Simulation summary

vdW-DF-cx predicts that YSc2AlN4 (P2/m) (remark: doubtful: the cell and its end members may not have kept one structure) has a ΔE<sub>mix</sub> vs. Cmmm YSc<sub>3</sub>N<sub>4</sub> and Cmmm YAl<sub>3</sub>N<sub>4</sub> of 67.69 meV per atom.